With HSE06, we obtain for ordered Ga0.5Al0.5P0.5As0.5 in P3m1 a calculated width of the largest electronic gap close to E_F of 1.931 eV and a calculated E_LUMO − E_HOMO of 1.931 eV. Calculations on Si3GeSn2 in P3m1 with PBEsol yield a formation enthalpy of 0.11 eV per atom.